Computed values

rock-salt BaO with 4 Ca for Ba in 16 formula units, one quasi-random cell, stress-free, space group P1, pseudocubic axes a ≤ b ≤ c / r²SCAN+rVV10 (remark: not checked against measurements; includes local shifts around the defects) / average polar displacement of Ba along a 0.042 Å / mean Ba polar displacement along the b axis 0.054 Å / average polar displacement of Ba along c 0.062 Å